Calculated properties

compound	space group	system	functional	result
LiRuF6	P312, #149	+3% biaxial strain in the (11-20) plane, other dimensions held	HSE06	⟨d_NN⟩ 1.892 Å; shortest Ru–X distance (X in the first shell) 1.856 Å; longest Ru–neighbour distance in the first coordination sphere 1.861 Å
Rb2KTlCl4	P2/m	on the lattice of Rb2KTlBr4	r2SCAN	⟨d_NN⟩ 3.367 Å; avg. NN distance at the Cl site (6 neighbors) 3.394 Å
In2Ga2P3As	Cmm2, #35	on the lattice of In2Ga2P3Sb	r2SCAN	⟨d_NN⟩ 2.492 Å; avg. NN distance at the As site (4 neighbors) 2.574 Å
BaBe2As2	I4/mmm, #139	on the lattice of BaBe2P2	r2SCAN	⟨d_NN⟩ 2.482 Å; avg. NN distance at the As site (4 neighbors) 2.285 Å